First-principles data

Q: What does DFT-r2SCAN give for Cu3La2Ca (P4/mmm, No. 123)?
A: The shear modulus is 21.4 GPa, the Young's modulus E is 56.0 GPa, the Poisson's coefficient ν is 0.31, the crystal density is 5.96 g/cm^3, the bulk modulus is 48.3 GPa and the elastic anisotropy index Aᵁ is 0.07.